Calculated properties

Compound, Case, Functional, Remark, Bader charge of the reacting Rh atom at the transition state [e], Bader charge of the reacting Br atom at the transition state [e]
Rh(111) with a terrace Br density of 4.0 per nm², "etch step *RhBr2 + *Br → RhBr3(g) (the Rh is an adatom, and takes Br from the terrace), 0.99 nm^2 surface supercell", r2SCAN+rVV10, r2SCAN+rVV10's magnetism here may be an artefact; the saddle may be that of another motion, 0.23, -0.30